MgZn2In2Se6 (P1, No. 1) was studied in PBEsol, where its mass density equals 5.030 g/cc, its mean nearest-neighbor separation equals 2.484 Å, its a-axis length equals 7.025 Å, its b-axis lattice constant equals 7.026 Å, its cell length c equals 7.735 Å and its Zn–neighbour distance averaged over the 4 closest atoms equals 2.459 Å.
Cs3AuSeS (R3c, No. 161) was studied in r2SCAN, where its mass density equals 4.583 g/cc, its mean nearest-neighbor separation equals 2.951 Å, its a-axis length equals 9.688 Å, its cell length c equals 18.90 Å and its mean distance between the cesium site and the 6 closest atoms equals 3.678 Å.
Zn2Pb2BiAsSb2 (P1, No. 1) was studied in r2SCAN, where its mass density equals 6.959 g/cc, its mean nearest-neighbor separation equals 2.614 Å, its a-axis length equals 6.298 Å, its b-axis lattice constant equals 6.340 Å, its cell length c equals 7.808 Å and its As–neighbour distance averaged over the 4 closest atoms equals 2.610 Å.
B6SbP5 (P31m, No. 157) was studied in r2SCAN, where its mass density equals 3.757 g/cc, its mean nearest-neighbor separation equals 1.986 Å, its a-axis length equals 5.667 Å, its cell length c equals 5.427 Å, its P–neighbour distance averaged over the 4 closest atoms equals 1.979 Å and its Sb–neighbour distance averaged over the 4 closest atoms equals 2.216 Å.
TlAlS2 (I-4m2) was studied in r2SCAN, where its mass density equals 5.303 g/cc, its mean nearest-neighbor separation equals 2.540 Å, its a-axis length equals 3.662 Å, its cell length c equals 13.80 Å and its mean distance between the thallium site and the 16 closest atoms equals 3.558 Å.
Within r2SCAN, C15 ZrCr2 is found to have a mass density of 7.268 g/cc, a mean nearest-neighbor separation of 2.652 Å, an a-axis length of 7.093 Å and a mean distance between the zirconium site and the 16 closest atoms of 2.973 Å. Experiment gives ZrCr2 (Fd-3m) a = 7.207 Å (C15 Cu2Mg type, high-temperature phase). Experiment gives ZrCr2 (phase not stated) a density of 6.8 g/cm³.
Within r2SCAN, SrLaAg2Si2 (P-3m1, No. 164) is found to have a mass density of 5.652 g/cc, a mean nearest-neighbor separation of 2.799 Å, an a-axis length of 4.401 Å, a cell length c of 8.732 Å and a mean distance between the silicon site and the 3 closest atoms of 2.544 Å.
LaMo2Si2N (I4/mmm) was studied in r2SCAN, where its mass density equals 6.549 g/cc, its mean nearest-neighbor separation equals 2.166 Å, its a-axis length equals 3.931 Å, its cell length c equals 13.16 Å and its mean distance between the molybdenum site and the 4 closest atoms equals 2.506 Å.